Computed values

V6Ga2C (I4/mmm), (101) surface, 4.4 Å film / DFT-PBEsol / work function 4.24 eV
GaPd₂Pt₃ (#12), (010) facet, 4.2 Å thin film / DFT-r2SCAN / work function 5.01 eV
4H hexagonal Ag, (112̄0) facet, 7.2 Å thin film / SCAN+rVV10 (remark: doubtful) / work function 4.28 eV [experiment: Ag (Fm-3m): work function = 4.64 eV]
PtNp (#63), (010) facet, 5.1 Å thin film / DFT (LDA) / work function 3.38 eV
ZrTiN (Pmmn), (100) surface, 9.5 Å film / DFT-HSE06 / work function 2.81 eV
Pd₄Ti (#87), (001) facet, 3.8 Å thin film / DFT-r2SCAN / work function 4.58 eV
MgLaGa2Al (I-4m2), (100) surface, 10.8 Å film / DFT-HSE06 / work function 3.91 eV
Ni5Cu4 (I4/mmm), (001) surface, 3.5 Å film / DFT-HSE06 (remark: doubtful: the cells may be in different spin or electronic states, so their differences needn't come from the stated change) / work function 4.64 eV